DFT results

r2SCAN gives Co8Pd (space group I4/mmm) a magnetic moment of 1.7 μ_B/atom. r2SCAN+rVV10 gives SrBi₂ (space group P2₁/m, #11) a g(EF) of 0.23 per eV per atom.